| crystal | symmetry | case | method | remark | result |
|---|---|---|---|---|---|
| Ba3 Bi2 Se7 | I4/mmm | - | DFT-PBEsol | - | volume 32.0 Å³ per atom |
| Ba2 Ga2 Mn1 O6 | R3̄m | - | DFT-PBEsol | - | mean electron effective mass 0.20 electron masses |
| Al5 Co4 Mn1 | P4/mmm | - | PET-OMat-S (machine-learned potential) | - | lowest optical phonon at the zone centre (negative if imaginary) 103.0 cm⁻¹ |
| ecandrewsite (ZnTiO₃) | - | under biaxial strain of +1% in the (0001) plane | PBEsol+DMFT | - | largest lasting moment of a d shell in the paramagnet 0.040 μB; largest instantaneous moment of a d shell 1.168 μB |
| O6 Ru2 Sr1 | P3̄1m | - | DFT (r2SCAN) | - | reflectance at 589 nm 3.466 %; refractive index at 589 nm 1.447; extinction coefficient at 589 nm 0.088; refractive index at 193 nm 2.565; extinction coefficient at 193 nm 1.174 |
| Al1 Ga1 Li2 S1 Se3 | P1 | - | hybrid DFT (HSE06) | - | density 3.520 g/cm³; mean distance to the nearest neighbour 2.362 Å; lattice constant a 5.766 Å; lattice constant b 5.825 Å; lattice constant c 6.693 Å; mean distance from the Li site to its 4 nearest neighbours 2.524 Å |
| Al5 As4 In2 P3 | R3m | - | DFT-PBEsol | - | volume 23.2 Å³ per atom |
| Al2 Co1 Ni5 | I4/mmm | - | DFT (r2SCAN) | - | density of states within about 0.2 eV of the Fermi level 0.642 states/eV per atom; spin polarisation near the Fermi level -68.53 %; largest spin moment on one atom 1.682 μB |
| Nb4Pd3PtSi8 | I-42m | - | N12 | doubtful: it includes the strain energy of another functional's geometry | formation energy -0.70 eV per atom |
| C1 F4 | Cmc2₁ | under 3 GPa | HSE06+D3 | - | mean electron effective mass 0.64 electron masses |
| B1 N3 Zr4 | Pm3̄m | under 4 GPa | hybrid DFT (HSE06) | - | volume 12.2 Å³ per atom |
| Ge4 Ni2 Pt1 | R3̄m | under biaxial strain of +2.4% in the (0001) plane | DFT (LDA) | - | density of states within about 0.2 eV of the Fermi level 0.338 states/eV per atom; energy relative to the unstrained cell 14.63 meV/atom; mean in-plane stress, positive in tension 6.343 GPa |